1. HfVS4 (P-6m2, no. 187): DFT-LDA density of states within about 0.2 eV of the Fermi level 0.413 states/eV per atom, spin polarisation near the Fermi level -49.32 %, largest spin moment on one atom 0.645 μB